Crystal & Space group & Functional & Result \\
\hline
rhombohedral ordered Sr0.625Ca0.375Te & R-3m, rhombohedral & r2SCAN+rVV10 & avg. Bader vol. (Sr) 20.3 Å3; avg. Bader vol. (Ca) 15.2 Å3; avg. Bader vol. (Te) 51.8 Å3 \\
orthorhombic ScMnPdPt & Pmmm, orthorhombic & r2SCAN meta-GGA & avg. Bader vol. (Sc) 9.8 Å3; avg. Bader vol. (Mn) 11.9 Å3; avg. Bader vol. (Pd) 19.7 Å3; avg. Bader vol. (Pt) 23.0 Å3 \\
Ba4SbOTe & Cmcm & r2SCAN+rVV10 & avg. Bader vol. (Ba) 30.1 Å3; avg. Bader vol. (Sb) 57.5 Å3; avg. Bader vol. (O) 16.8 Å3; avg. Bader vol. (Te) 54.6 Å3 \\
rhombohedral Mg4PdAu3 & R-3m, rhombohedral & r2SCAN meta-GGA & avg. Bader vol. (Mg) 5.6 Å3; avg. Bader vol. (Pd) 25.6 Å3; avg. Bader vol. (Au) 29.4 Å3 \\
tetragonal ordered SrRh2Sn1.5Ge0.5 & P-4m2, tetragonal & r2SCAN meta-GGA & avg. Bader vol. (Sr) 18.5 Å3; avg. Bader vol. (Rh) 23.0 Å3; avg. Bader vol. (Sn) 21.8 Å3; avg. Bader vol. (Ge) 19.4 Å3 \\
trigonal Rh3Si2 & P-3m1, trigonal & r2SCAN meta-GGA & avg. Bader vol. (Rh) 16.7 Å3; avg. Bader vol. (Si) 9.4 Å3 \\
C24H31KN4O16 & P-1 & r2SCAN+rVV10 & avg. Bader vol. (K) 19.3 Å3; avg. Bader vol. (C) 8.4 Å3; avg. Bader vol. (O) 15.3 Å3; avg. Bader vol. (N) 6.9 Å3; avg. Bader vol. (H) 6.3 Å3 \\
orthorhombic Cs6AuH4 & Cmcm, orthorhombic & r2SCAN+rVV10 & avg. Bader vol. (Cs) 43.2 Å3; avg. Bader vol. (Au) 49.6 Å3; avg. Bader vol. (H) 19.5 Å3 \\